## Al$_3$C$_3$Hf$_4$Y$_2$ (space group C2/c)
r2SCAN meta-GGA results
formation energy: -0.75 eV/atom

## Cu$_5$S$_7$Sn$_2$ (space group Cc)
r2SCAN meta-GGA results
formation energy: -0.43 eV/atom

## Ni5CuIn2 (space group Pbam)
r2SCAN meta-GGA results
formation energy: -0.04 eV/atom

## Ir$_3$Y$_7$ (space group P6$_3$mc)
r2SCAN meta-GGA results
formation energy: -0.69 eV/atom